Computed values

a single S adatom on Ag(100); r2SCAN+rVV10; d(ad–Ag), shortest, most stable site 2.51 Å; height above the topmost atom of the clean surface at the most stable adsorption site 1.43 Å; Bader partial charge at the energetically preferred site -0.67 e; absolute value of the Hirshfeld-projected spin moment on the adatom, most stable site 0.00 Bohr magnetons